Ir-193 Moessbauer spectrometry of MnNi2Ir6 in P-1 was studied in r2SCAN meta-GGA, where its mean isomer shift against Ir metal equals 0.49 mm/s.